| Compound | Symmetry | Case | Functional | Remark | Result |
|---|---|---|---|---|---|
| PdAu | P4/nmm | (110) surface, 8.1 Å film | DFT (PBE) | - | mean nearest-neighbour distance 2.790 angstrom; vertical distance between the film's topmost and bottommost nuclei 6.159 angstrom; shortest interatomic distance 2.758 angstrom |
| trigonal SnGe13Si2 | P3m1 | In_{Ge} (site 8 of 13), 1/39 substitution | r2SCAN meta-GGA | doubtful | net spin magnetization integrated over the cell 0.101 μ_B; largest on-site spin moment 0.006 μ_B |
| monoclinic Si2SeS3 | Cm | - | RPBE+D3 | - | average electron effective mass 0.86 m_0 |
| monoclinic CoRuSi2(100) slab | P2_1 | 9.1 Å thick film | DFT (PBEsol) | - | vacuum work function 4.48 eV |
| hexagonal SiGe | P6_3mc | In_{Si} (site 2 of 2), 1/16 substitution | MACE-MPA-0 (machine-learned potential) | - | ΔE_sub 0.84 eV |
| CuTe2Br | P21/c | (010) surface, 4.8 Å film | DFT (PBE) | - | conduction band minimum below the vacuum level 5.32 eV |
| In2PSb | R3m | - | SevenNet-0 (machine-learned potential) | - | frequency of the lowest Γ-point optical mode (negative values denote imaginary frequencies) 42.71 1/cm |
| anti-Ruddlesden–Popper Ca4As2O(100) slab | - | 4.5 Å thick film | WC | - | conduction band minimum below the vacuum level 1.15 eV |
| monoclinic PtZrSe4 | P2/m | freestanding sheet, 3-layer | PBE+D3(BJ) | doubtful: the cells may differ in a second way, such as a distortion that only some of them made, so their differences needn't come from the stated change | E_vac − E_VBM 5.02 eV |
| trigonal Pb3S2Se | P-3m1 | - | RPBE | - | theoretical energy gap 0.35 eV |
| Ge2Sn | P-3m1 | neutral Ge-on-Sn antisite, 24-atom cell, Sn-rich | DFT (PBE) | - | formation enthalpy -0.35 eV |
| trigonal K3SO2 | P3 | - | DFT (PBE) | - | hole eff. mass (directional harmonic avg.) 3.045 m_0; highest Γ-point phonon frequency of the simulation cell 749.3 1/cm |